Task: estimate the DFT-PBE result for RuCoNi2B4 in Pm.
Answer: mean distance from the Ru site to its 7 nearest neighbours 2.203 Å